[LDA] (11-20) AlCrTiC surface in P-6m2, 4.4 Å thick layer (remark: doubtful: it includes the strain energy of another functional's geometry): surface energy = 2.71 J/m²
[HSE] (0001) Pd₂Pt₇ surface in P-31m, 20.3 Å thick layer (remark: doubtful: it includes the strain energy of another functional's geometry): surface energy = 1.53 J/m²